Computed values

| Crystal | Case | Method | Remark | Ground-state Bader charge of Hf [e] |
|---|---|---|---|---|
| clean (001)-oriented monoclinic HfO2 surface | surface Hf atom (bonded to 6 O; 0.9 Å below the adsorbate-free surface's top heavy atom) beside intact adsorbed Ru(EtCp)2, coverage 0.95 per nm² | r2SCAN on r2SCAN+rVV10 geometries | the surface is metastable, as it has a lower form; partly dissociated, with a bond stretched by over 18%; a bond of the surface opens | 2.65 |